DFT results

When a N–Ti defect pair (N_i–Ti_Hf) in monoclinic hafnium dioxide (C1-symmetric defect with net charge +3) is calculated with r2SCAN meta-GGA (remark: the structure may be metastable in r2SCAN), the average distance between the defect N and its 3 neighbouring O atoms in a supercell of 96 lattice sites is 1.425 Å and the total magnetic moment (spin contribution) is 0 Bohr magnetons.